1. RhAgCs2F6 (Fm-3m, no. 225): DD-r²SCANH lowest photon energy hν with α ≥ 10 μm⁻¹ 6.733 eV, reflectivity at 589 nm 5.576 %, index of refraction at 589 nm 1.618, extinction coefficient k at 589 nm 0.000, index of refraction at 193 nm 2.042, extinction coefficient k at 193 nm 0.004
2. Bi2CuAuO2S2 (P-4m2, no. 115): revTPSS lowest photon energy hν with α ≥ 10 μm⁻¹ 1.404 eV, reflectivity at 589 nm 34.77 %, index of refraction at 589 nm 3.470, extinction coefficient k at 589 nm 1.138, index of refraction at 193 nm 2.010, extinction coefficient k at 193 nm 2.429
3. ZnSiO3 (Pnma, no. 62): TASK lowest photon energy hν with α ≥ 10 μm⁻¹ 7.360 eV, reflectivity at 589 nm 7.912 %, index of refraction at 589 nm 1.783, extinction coefficient k at 589 nm 0.000, index of refraction at 193 nm 2.012, extinction coefficient k at 193 nm 0.008; vs measured: ZnSiO3 (amorphous): refractive index = 1.65 (at 589 nm)
4. chalcopyrite CuBSe2 (I-42d): DFT (r2SCAN) lowest photon energy hν with α ≥ 10 μm⁻¹ 2.716 eV, reflectivity at 589 nm 29.86 %, index of refraction at 589 nm 3.409, extinction coefficient k at 589 nm 0.002, index of refraction at 193 nm 2.716, extinction coefficient k at 193 nm 1.721
5. Al2ScLaO6 (P-3m1, no. 164): QSGW lowest photon energy hν with α ≥ 10 μm⁻¹ 7.118 eV, reflectivity at 589 nm 8.452 %, index of refraction at 589 nm 1.820, extinction coefficient k at 589 nm 0.000, index of refraction at 193 nm 2.104, extinction coefficient k at 193 nm 0.000
6. Au2SrGeO4 (I222, no. 23): evGW0@r²SCAN lowest photon energy hν with α ≥ 10 μm⁻¹ 3.486 eV, reflectivity at 589 nm 17.04 %, index of refraction at 589 nm 2.406, extinction coefficient k at 589 nm 0.000, index of refraction at 193 nm 2.016, extinction coefficient k at 193 nm 0.923
7. double perovskite TaAlSr2O6, ε_[110] = +2%, uniaxial: TASK lowest photon energy hν with α ≥ 10 μm⁻¹ 5.420 eV, reflectivity at 589 nm 10.42 %, index of refraction at 589 nm 1.953, extinction coefficient k at 589 nm 0.000, index of refraction at 193 nm 1.899, extinction coefficient k at 193 nm 1.422
8. Au2CdSiSe4 (Pmn21): hybrid DFT (HSE06) lowest photon energy hν with α ≥ 10 μm⁻¹ 3.009 eV, reflectivity at 589 nm 25.52 %, index of refraction at 589 nm 3.041, extinction coefficient k at 589 nm 0.014, index of refraction at 193 nm 2.069, extinction coefficient k at 193 nm 1.825
9. Al4Si3GeO14 (R-3m, no. 166): DFT (r2SCAN) lowest photon energy hν with α ≥ 10 μm⁻¹ 4.946 eV, reflectivity at 589 nm 9.048 %, index of refraction at 589 nm 1.860, extinction coefficient k at 589 nm 0.000, index of refraction at 193 nm 1.971, extinction coefficient k at 193 nm 0.133
10. AlBi2S4I (C2/m, no. 12), (001) biaxial strain, ε = +2%: SOGGA11-X lowest photon energy hν with α ≥ 10 μm⁻¹ 4.473 eV, reflectivity at 589 nm 20.47 %, index of refraction at 589 nm 2.653, extinction coefficient k at 589 nm 0.000, index of refraction at 193 nm 2.554, extinction coefficient k at 193 nm 2.696
11. HfZrS6 (Pm): HSE06+D3(BJ) lowest photon energy hν with α ≥ 10 μm⁻¹ 2.743 eV, reflectivity at 589 nm 24.43 %, index of refraction at 589 nm 2.954, extinction coefficient k at 589 nm 0.015, index of refraction at 193 nm 2.295, extinction coefficient k at 193 nm 2.082
12. Ti4Co3IrP4 (P-43m): TASK lowest photon energy hν with α ≥ 10 μm⁻¹ 2.396 eV, reflectivity at 589 nm 44.56 %, index of refraction at 589 nm 5.014, extinction coefficient k at 589 nm 0.068, index of refraction at 193 nm 1.732, extinction coefficient k at 193 nm 1.957
13. cubic Sn2Bi2O7, uniaxial [110] strain of +2%, laterally clamped: hybrid DFT (HSE06) lowest photon energy hν with α ≥ 10 μm⁻¹ 4.623 eV, reflectivity at 589 nm 15.55 %, index of refraction at 589 nm 2.302, extinction coefficient k at 589 nm 0.000, index of refraction at 193 nm 2.657, extinction coefficient k at 193 nm 1.454
14. SnGe2SiS8 (P-4, no. 81), in the SnGe2SiSe8 lattice: DFT (PBEsol) lowest photon energy hν with α ≥ 10 μm⁻¹ 2.494 eV, reflectivity at 589 nm 24.04 %, index of refraction at 589 nm 2.924, extinction coefficient k at 589 nm 0.001, index of refraction at 193 nm 1.789, extinction coefficient k at 193 nm 1.831
15. ZrLi4S4 (I-42m, no. 121): PBE0-1/3 lowest photon energy hν with α ≥ 10 μm⁻¹ 5.802 eV, reflectivity at 589 nm 10.52 %, index of refraction at 589 nm 1.960, extinction coefficient k at 589 nm 0.000, index of refraction at 193 nm 2.317, extinction coefficient k at 193 nm 1.197
16. BiInSb2S3Te3 (Cm, no. 8), Cm ordering, 67% unlike pairs: HSE06+D3(BJ) lowest photon energy hν with α ≥ 10 μm⁻¹ 1.169 eV, reflectivity at 589 nm 52.15 %, index of refraction at 589 nm 5.173, extinction coefficient k at 589 nm 2.268, index of refraction at 193 nm 1.221, extinction coefficient k at 193 nm 1.693
17. CdZnTe2 (P-4m2), +1% uniaxial strain along [110]: hybrid DFT (HSE06) lowest photon energy hν with α ≥ 10 μm⁻¹ 3.014 eV, reflectivity at 589 nm 24.70 %, index of refraction at 589 nm 2.970, extinction coefficient k at 589 nm 0.129, index of refraction at 193 nm 1.975, extinction coefficient k at 193 nm 1.868
18. Co2CrGaO6 (R3), +1.6% biaxial strain in the (0001) plane: HSE03 lowest photon energy hν with α ≥ 10 μm⁻¹ 2.713 eV, reflectivity at 589 nm 31.76 %, index of refraction at 589 nm 3.582, extinction coefficient k at 589 nm 0.000, index of refraction at 193 nm 2.376, extinction coefficient k at 193 nm 1.379
19. Cu2BeGeS4 (I-4, no. 82), (001) biaxial strain, ε = -1.5%: evGW@r²SCAN lowest photon energy hν with α ≥ 10 μm⁻¹ 3.004 eV, reflectivity at 589 nm 22.85 %, index of refraction at 589 nm 2.831, extinction coefficient k at 589 nm 0.000, index of refraction at 193 nm 2.974, extinction coefficient k at 193 nm 1.322
20. CsMgZn3As3 (Pmm2), on the lattice of CsCdZn3As3: hybrid DFT (HSE06) lowest photon energy hν with α ≥ 10 μm⁻¹ 2.607 eV, reflectivity at 589 nm 31.17 %, index of refraction at 589 nm 3.522, extinction coefficient k at 589 nm 0.143, index of refraction at 193 nm 1.165, extinction coefficient k at 193 nm 2.398
21. 2H-AlCuO2 (P63/mmc, no. 194): hybrid DFT (HSE06) lowest photon energy hν with α ≥ 10 μm⁻¹ 4.021 eV, reflectivity at 589 nm 12.19 %, index of refraction at 589 nm 2.073, extinction coefficient k at 589 nm 0.000, index of refraction at 193 nm 1.556, extinction coefficient k at 193 nm 1.107
22. InMg2SbO6 (R3, no. 146): hybrid DFT (HSE06) lowest photon energy hν with α ≥ 10 μm⁻¹ 5.189 eV, reflectivity at 589 nm 8.425 %, index of refraction at 589 nm 1.818, extinction coefficient k at 589 nm 0.000, index of refraction at 193 nm 2.060, extinction coefficient k at 193 nm 0.325
23. In2Sc2N3F3 (C2, no. 5): DFT (r2SCAN) lowest photon energy hν with α ≥ 10 μm⁻¹ 3.138 eV, reflectivity at 589 nm 18.03 %, index of refraction at 589 nm 2.476, extinction coefficient k at 589 nm 0.000, index of refraction at 193 nm 1.835, extinction coefficient k at 193 nm 1.292
24. CHN (I4mm, no. 107), 2 GPa: DFT (r2SCAN) lowest photon energy hν with α ≥ 10 μm⁻¹ 7.001 eV, reflectivity at 589 nm 6.043 %, index of refraction at 589 nm 1.652, extinction coefficient k at 589 nm 0.000, index of refraction at 193 nm 2.100, extinction coefficient k at 193 nm 0.000
25. stannite ZnCu2GeS4, [001], [100] shear strain component = +4.5%: DFT (r2SCAN) lowest photon energy hν with α ≥ 10 μm⁻¹ 1.840 eV, reflectivity at 589 nm 26.46 %, index of refraction at 589 nm 2.972, extinction coefficient k at 589 nm 0.624, index of refraction at 193 nm 2.435, extinction coefficient k at 193 nm 1.565; vs measured: unstrained ZnCu2GeS4 (phase not stated): refractive index = 2.65 (at 886 nm, at photon energy 1.4 eV)
26. Hf2ZrS5Se (P3m1): MN15-L lowest photon energy hν with α ≥ 10 μm⁻¹ 2.186 eV, reflectivity at 589 nm 34.08 %, index of refraction at 589 nm 3.780, extinction coefficient k at 589 nm 0.298, index of refraction at 193 nm 2.432, extinction coefficient k at 193 nm 1.648
27. TiLi2Ag2S4 (I-42m, no. 121), ε_[001] = +2%, uniaxial: DFT (PBEsol) lowest photon energy hν with α ≥ 10 μm⁻¹ 2.197 eV, reflectivity at 589 nm 31.78 %, index of refraction at 589 nm 3.561, extinction coefficient k at 589 nm 0.282, index of refraction at 193 nm 2.006, extinction coefficient k at 193 nm 0.993
28. PbFCl-type LaSF: DFT (r2SCAN) lowest photon energy hν with α ≥ 10 μm⁻¹ 3.795 eV, reflectivity at 589 nm 18.10 %, index of refraction at 589 nm 2.481, extinction coefficient k at 589 nm 0.004, index of refraction at 193 nm 2.812, extinction coefficient k at 193 nm 1.369; vs measured: refractive index = 2.06 (tetragonal, PbFCl type, least principal value, immersion)
29. Ca2TeSe2 (I4/mmm, no. 139), in the Ba2TeSe2 lattice: DFT (PBEsol) lowest photon energy hν with α ≥ 10 μm⁻¹ 2.170 eV, reflectivity at 589 nm 34.58 %, index of refraction at 589 nm 3.816, extinction coefficient k at 589 nm 0.371, index of refraction at 193 nm 1.145, extinction coefficient k at 193 nm 1.684
30. ZrPtSSe3 (Cm): M06 lowest photon energy hν with α ≥ 10 μm⁻¹ 2.690 eV, reflectivity at 589 nm 31.41 %, index of refraction at 589 nm 3.550, extinction coefficient k at 589 nm 0.000, index of refraction at 193 nm 2.485, extinction coefficient k at 193 nm 1.794
31. Hf2PbSrO6 (Imm2, no. 44), (100)-plane biaxial strain: +1.5%, cell clamped out of plane: hybrid DFT (HSE06) lowest photon energy hν with α ≥ 10 μm⁻¹ 5.190 eV, reflectivity at 589 nm 12.75 %, index of refraction at 589 nm 2.111, extinction coefficient k at 589 nm 0.000, index of refraction at 193 nm 2.905, extinction coefficient k at 193 nm 1.010
32. Cu2SO3 (P21/c, no. 14), (010)-plane biaxial strain: +1.6%, cell clamped out of plane: DFT (PBEsol) lowest photon energy hν with α ≥ 10 μm⁻¹ 2.228 eV, reflectivity at 589 nm 23.70 %, index of refraction at 589 nm 2.845, extinction coefficient k at 589 nm 0.362, index of refraction at 193 nm 1.846, extinction coefficient k at 193 nm 0.812